With r²SCAN, we obtain for O vacancy near the amorphous Al2O3/amorphous In3GaZn2O8 interface (1.2 Å into the amorphous Al2O3 from interface 1, at a site bonded to 3 Al) (remark: one site in one model; one charge is only metastable; not converged with the cell's size; a lower structure may be missing; the same calculation in HSE06 missed its lab check) an ε(+2/+1) − E_VBM, a-In3GaZn2O8 of 4.36 eV and an ε(+2/0) − E_VBM, a-In3GaZn2O8 of 3.25 eV.
With HISS, we obtain for an O vacancy next to 2 substitutional N on 2 neighboring O sites, near the interface of amorphous HfO2 on amorphous In3GaZn2O8 (0.5 Å into the amorphous In3GaZn2O8 from interface 1) (remark: one site in one model; a metastable level in HSE06; the glass itself may hold the carrier; a nearby site is lower; a lower state of another sort isn't counted; the defect moves or rebonds away from this site; includes a wider rearrangement of the stack; the same calculation in HSE06 missed its lab check) an ε(+2/+1) − E_VBM, a-In3GaZn2O8 of 2.28 eV.